Simulation summary

clean W(110), reaction AlMe3 → C3H8Al* + H* (by C-H scission; AlMe3 = trimethylaluminium) at a full inhibitor layer of butanethiol (bound by BuSH → C4H9* + S* + ½ H2; 2.7 per nm²), 1.48 nm² surface unit cell, gas-phase pressure of 10 Pa / transition-state theory on optB88-vdW//r²SCAN+rVV10 (remark: not checked against measurements; the inhibitors move aside, over an unknown barrier; with estimated vibrations) / Ea(from adsorbed state, 250 °C) in the Arrhenius rate law: 1.37 eV / log10 of the rate constant from the adsorbed state in s⁻¹ at 250 °C: -0.1 / base-10 logarithm of the reactive sticking coefficient, 250 °C: -9.4
clean Cu(111), reaction CoCp2 → Co(C5H5)* + C5H5* (CoCp2 = bis(cyclopentadienyl)cobalt) at a full inhibitor layer of acetylacetone (enol) (bound by Hacac → C5H7O2* + ½ H2; 2.7 per nm²), 1.48 nm² surface unit cell, gas-phase pressure of 10 Pa / transition-state theory on optB88-vdW//r²SCAN+rVV10 (remark: not checked against measurements; a spectator ligand has slipped on or left its metal; from a constrained structure, not a true saddle; the inhibitors move aside, over an unknown barrier; with estimated vibrations) / Ea(from adsorbed state, 250 °C) in the Arrhenius rate law: 1.80 eV / log10 of the rate constant from the adsorbed state in s⁻¹ at 250 °C: -4.7 / log10(k_rev/s⁻¹) at 250 °C: 2.1 / log10 of forward reaction events per site per second at 250 °C, disregarding the reverse reaction: -9.3
bare Ru(0001), reaction HfCp2Cl2 → Hf(C5H5)2Cl* + Cl* (HfCp2Cl2 = dichlorobis(cyclopentadienyl)hafnium) at a full inhibitor layer of butanethiol (bound by BuSH → C4H9S* + ½ H2; 5.7 per nm²), 1.57 nm² cell, gas at 10 Pa / transition-state theory on r²SCAN+rVV10 (remark: not checked against measurements; a surface atom is drawn up, over an unknown barrier; from a constrained structure, not a true saddle; the inhibitors move aside, over an unknown barrier; with estimated vibrations) / Ea(from adsorbed state, 250 °C) in the Arrhenius rate law: 5.75 eV / log10 of the frequency factor for reaction of the adsorbed molecule in s⁻¹ at 250 °C: 11.6 / log10 of the rate constant from the adsorbed state in s⁻¹ at 250 °C: -43.8 / base-10 logarithm of the reactive sticking coefficient, 250 °C: -57.1
a-SiO2 (4.1 OH/nm²), reaction O-H* + TiCl4 → O-TiCl3* + HCl at a full inhibitor layer of acetic acid (bound by AcOH + OH* → C2H3O2* + H2O; 3.4 per nm²), less one molecule per cell,, 1.45 nm² surface unit cell, gas-phase pressure of 10 Pa / transition-state theory on rev-vdW-DF2//r²SCAN+rVV10 (remark: not checked against measurements; one patch of a glass that a learned potential made; the slab has a lower form; with estimated vibrations) / Ea(from adsorbed state, 250 °C) in the Arrhenius rate law: 0.90 eV / log10 of the rate constant from the adsorbed state in s⁻¹ at 250 °C: 4.4 / log10(k_rev/s⁻¹) at 250 °C: 6.7 / Arrhenius activation energy for product desorption into the gas phase at 250 °C: 0.36 eV / log10[k_des(product) (s⁻¹)] at 250 °C: 11.7 / base-10 logarithm of the reactive sticking coefficient, 250 °C: -5.9
amorphous Si3N4 with 4.3 NH2 and 4.3 NH per 100 Å² of surface, reaction [C5H7O2]* + HfCpCl3 → Cl* + [C5H7O2]Hf(C5H5)Cl2 (HfCpCl3 = trichloro(cyclopentadienyl)hafnium) at a full inhibitor layer of acetylacetone (enol) (bound by Hacac + NH2* → C5H7O2* + NH3; 3.4 per nm²), 1.16 nm² surface unit cell, gas-phase pressure of 10 Pa / transition-state theory on rev-vdW-DF2//r²SCAN+rVV10 (remark: not checked against measurements; from a constrained structure, not a true saddle; its edge-sharing tetrahedra may be unusually reactive; one patch of a glass that a learned potential made; the slab has a lower form; with estimated vibrations) / Ea(from adsorbed state, 250 °C) in the Arrhenius rate law: 4.40 eV / log10 of the rate constant from the adsorbed state in s⁻¹ at 250 °C: -29.3 / base-10 logarithm of the reactive sticking coefficient, 250 °C: -40.6
clean (100) surface of TiN, reaction [C5H7O2]* + Zr(NMe2)4 → NMe2* + [C5H7O2]Zr(NMe2)3* (Zr(NMe2)4 = tetrakis(dimethylamido)zirconium) at a full inhibitor layer of acetylacetone (enol) (bound by Hacac → C5H7O2* + ½ H2; 3.4 per nm²), less one molecule per cell,, 1.78 nm² surface unit cell, gas-phase pressure of 10 Pa / transition-state theory on optB88-vdW//r²SCAN+rVV10 (remark: not checked against measurements; with estimated vibrations) / Ea(from adsorbed state, 250 °C) in the Arrhenius rate law: 1.46 eV / log10 of the rate constant from the adsorbed state in s⁻¹ at 250 °C: -6.6 / log10 of forward reaction events per site per second at 250 °C, disregarding the reverse reaction: -13.9
clean Mo(110), reaction SiMe2(nBu)(NMe2) → C8H20NSi* + H* (by C-H scission; SiMe2(nBu)(NMe2) = butyl(dimethylamino)dimethylsilane), 1.12 nm² surface unit cell, gas-phase pressure of 10 Pa / transition-state theory on r²SCAN+rVV10 (remark: this method missed its lab check on sticking probabilities; crowded by its periodic images) / Ea(from adsorbed state, 250 °C) in the Arrhenius rate law: 0.32 eV / log10 of the frequency factor for reaction of the adsorbed molecule in s⁻¹ at 250 °C: 12.5 / log10 of the rate constant from the adsorbed state in s⁻¹ at 250 °C: 9.5 / log10(k_rev/s⁻¹) at 250 °C: -0.1 / base-10 logarithm of the reactive sticking coefficient, 250 °C: 0.0
a-HfO2 (6.7 OH/nm²), reaction O-H* + MoCl5 → O-MoCl4* + HCl at a full inhibitor layer of (dimethylamino)trimethylsilane (bound by SiMe3(NMe2) + H* → SiC3H9* + C2H7N; 2.5 per nm²), less one molecule per cell,, 1.19 nm² surface unit cell, gas-phase pressure of 10 Pa / transition-state theory on r²SCAN+rVV10 (remark: not checked against measurements; from a constrained structure, not a true saddle; one patch of a glass that a learned potential made; the true top may be higher; with estimated vibrations) / Ea(from adsorbed state, 400 °C) in the Arrhenius rate law: 1.96 eV / log10 of the frequency factor for reaction of the adsorbed molecule in s⁻¹ at 400 °C: 13.2 / log10 of the rate constant from the adsorbed state in s⁻¹ at 400 °C: -1.5 / base-10 logarithm of the reactive sticking coefficient, 400 °C: -4.2
a-Al2O3 (7.2 OH/nm²), reaction OH* + nPrCOOH → C4H7O2* + H2O (nPrCOOH = butanoic acid), 1.11 nm² surface unit cell, gas-phase pressure of 10 Pa / transition-state theory on optB88-vdW//r²SCAN+rVV10 (remark: r2SCAN+rVV10 missed its lab check on sticking probabilities; one patch of a glass that a learned potential made; the slab has a lower form; with estimated vibrations) / Ea(from adsorbed state, 250 °C) in the Arrhenius rate law: 0.53 eV / log10 of the rate constant from the adsorbed state in s⁻¹ at 250 °C: 7.7 / log10(k_rev/s⁻¹) at 250 °C: 11.7 / base-10 logarithm of the reactive sticking coefficient, 250 °C: 0.0
Cu2O(100) with 5.6 bridging OH per nm² (a model of copper's native oxide), reaction C6H11O* + H2 → C6H12O + H* at a full inhibitor layer of 3-hexyne (bound by hexyne + H* → C6H11*; 2.8 per nm²), 1.43 nm² cell, gas at 10 Pa / transition-state theory on r²SCAN+rVV10 (remark: this method missed its lab check on layers' densities and losses; an unconfirmed saddle; with estimated vibrations) / Ea(from adsorbed state, 250 °C) in the Arrhenius rate law: 0.98 eV / log10 of the frequency factor for reaction of the adsorbed molecule in s⁻¹ at 250 °C: 11.8 / log10 of the rate constant from the adsorbed state in s⁻¹ at 250 °C: 2.4 / base-10 logarithm of the reactive sticking coefficient, 250 °C: -11.3
bare CoSi2(111), ending in a Si-Co-Si trilayer, reaction MoO2Cl2 → MoO2Cl* + Cl*, 1.10 nm² cell, gas at 10 Pa / transition-state theory on r²SCAN+rVV10 (remark: this method missed its lab check on sticking probabilities; a higher saddle may lie on the way; other bonds change too; the adsorbed molecule has a nearly broken bond) / Ea(from adsorbed state, 250 °C) in the Arrhenius rate law: 0.15 eV / log10 of the frequency factor for reaction of the adsorbed molecule in s⁻¹ at 250 °C: 12.6 / log10 of the rate constant from the adsorbed state in s⁻¹ at 250 °C: 11.2 / log10 of forward reaction events per site per second at 250 °C, disregarding the reverse reaction: 4.2
Si0.5Ge0.5(100), with OH on each dimer's Si and H on its Ge, on alternate sides of the row, reaction BuSH → SBu* + H* (by S-H scission, opening one of the surface's Si-Ge bonds; BuSH = butanethiol), 1.22 nm² surface unit cell, gas-phase pressure of 10 Pa / transition-state theory on HSE06-D3(BJ)//r²SCAN+rVV10 (remark: r2SCAN+rVV10 missed its lab check on sticking probabilities; one random arrangement of the alloy) / Ea(from adsorbed state, 250 °C) in the Arrhenius rate law: 1.24 eV / log10 of the rate constant from the adsorbed state in s⁻¹ at 250 °C: 0.1 / log10(k_rev/s⁻¹) at 250 °C: -0.7 / log10 of forward reaction events per site per second at 250 °C, disregarding the reverse reaction: -6.7